rhombohedral InGaNAs (R3m, #160) / DFT (PBE) / bulk modulus 67 GPa
tetragonal ordered Hf0.75Ti0.25C (P4/mmm, #123) / DFT (PBEsol) / bulk modulus 249 GPa